First-principles data

Compound  Space group  Theory  Result
WVSb  #139  r²SCAN+rVV10  states at the Fermi level 0.39 per eV per atom
ZnPt₇Si₂  #139  DFT (r2SCAN)  colour CIELAB (L*) 83; colour CIELAB (a*) 0.00; colour CIELAB (b*) 4; colour CIELAB (C*) 4
Al₃Rh₂  #139  DFT (r2SCAN)  volume 13.7 Å³ per atom
Pr₂₁Fe₈C₁₂Bi₇  #225  DFT (r2SCAN)  largest spin moment within a sphere without 4f moments 1.84 μB; best other order less best altermagnet -5.4 meV per magnetic atom
Zn₆PtPdBa₂  #225  DFT (r2SCAN)  colour CIELAB (L*) 72; colour CIELAB (a*) 0.00; colour CIELAB (b*) -9; colour CIELAB (C*) 9
GaCuCl₄  #33  DFT (r2SCAN)  shear modulus 6.4 GPa; Young's modulus 15.7 GPa; Poisson ratio 0.22; density 3.00 g/cm³; hydrostatic bulk modulus 8.8 GPa; universal anisotropy index 1.0
ZnRu₂Sc₃  #123  DFT (r2SCAN)  interband ε2 (3 eV) 12; interband ε2 (5 eV) 11
MoPd6Sn  P4/mmm  DFT (r2SCAN)  electrons per atom (filled shells, Mo 4d) 5.0; band centre from the Fermi level (filled shells, Mo 4d) -2.85 eV; electrons per atom (filled shells, Pd 4d) 9.3; band centre from the Fermi level (filled shells, Pd 4d) -3.29 eV; electrons per atom (filled shells, Sn 5s) 1.4; band centre from the Fermi level (filled shells, Sn 5s) -8.02 eV